Simulation summary

MACE-MPA-0 (machine-learned potential) predicts that the Mg-Ga-Pb compound Mg₄GaPb (Imma, No. 74) has a formation energy of -0.1 eV/atom.
r2SCAN predicts that ZrW₂NbC₄ (zirconium tungsten niobium carbide) (C2/m, No. 12) (remark: doubtful: the cells may differ in a second way, such as a distortion that only some of them made, so their differences needn't come from the stated change) has a formation energy of -0.4 eV/atom.